Simulation summary

Crystal, System, Theory, Remark, log10 of the uptake rate on oxidised TiN over that on SiO₂ at 250 °C
"TiN(111), with a full layer of O in the places of the next N, and H on one O in three versus amorphous SiO2 with 4.1 OH per nm²", "initial uptake of MoCl5 after the inhibitor bis(dimethylamino)dimethylsilane (100 Pa; a full layer wherever it stays), precursor at 10 Pa", transition-state theory on optB88-vdW//r²SCAN+rVV10 (no better than guessing on published processes), "r2SCAN+rVV10 missed its lab check on sticking probabilities; first steps on ideal surfaces, not a film's selectivity; one patch of a glass that a learned potential made; the slab has a lower form; this approach missed its lab check on selectivity; uptake on oxidised TiN is rough", 6.6